First-principles data

Within ωB97M-V/SMD//B3LYP-D4 with no outer waters, [Ru(C7H5O2)(H2O)5]²⁺ dissolved in water (octahedral, doublet, ligand bound by 1 carboxyl O; ligand, in any protonation state: benzoate) is found to have a Ru-O(carboxyl) bond order (Wiberg) of 0.53, a minimum ruthenium–water Wiberg bond index of 0.32 and a largest Ru–water Wiberg bond order of 0.40.